Calculated properties

| Formula | Symmetry | Case | Theory | Calculated band-gap energy [eV] | experimental value |
|---|---|---|---|---|---|
| La2LuAlO6 | C2/m | - | TPSS | 3.90 | - |
| InGaPSb | Pmm2, #25 | (001) plane strained biaxially by -2.4% | rSCAN | 0.00 | - |
| CdSnS2 | P4/mmm, #123 | - | DFT (PBEsol) | 0.00 | - |
| KCuH3 | I4/mcm | +3% biaxial strain in the (001) plane, other dimensions held | HSE06 hybrid DFT | 0.00 | - |
| GaAl3P2As2 | Pmm2, #25 | - | DFT (PBE) | 1.27 | - |
| Ag2PbTiO4 | I-4m2, #119 | - | r2SCAN meta-GGA | 0.00 | - |
| Ba2ZnN2 | I4/mmm, #139 | (100) plane strained biaxially by -2% | PBE0@PBE | 1.71 | - |
| Sc2GaN3 | P-3m1, #164 | keeping the Sc2InN3 lattice | DFT (PBE) | 0.89 | - |
| wurtzite MnO | P63mc | no spin | DFT (PBE) | 0.00 | MnO (Fm-3m): band gap 3.6 eV (298 K) |
| CrNiAs2Se6 | C2 | at 4 GPa | DFT (PBE) | 0.00 | - |
| ordered WSe0.5Te1.5 | P3m1, #156 | - | DFT-LDA | 0.55 | - |
| elpasolite Cs2AgInCl6 | - | - | DFT (PBE) | 1.03 | - |